Computed values

compound; case; method; remark; Hf 4f7/2 binding energy (referenced to the vacuum level of the adsorbate-free surface, calibrated to one measured line) [eV]
hydroxylated monoclinic HfO2(001), with 7.6 bridging OH per nm²; "surface Hf atom (bonded to 6 O, and to P of the adsorbate; 1.1 Å below the adsorbate-free surface's top heavy atom) beside intact adsorbed PH3, coverage 0.95 per nm²"; r²SCAN ΔSCF on r²SCAN+rVV10 geometries; "its lab check passed, but had no case like this; its calibration, in a metal, may not carry over; less sure for a transition metal in a compound"; 21.36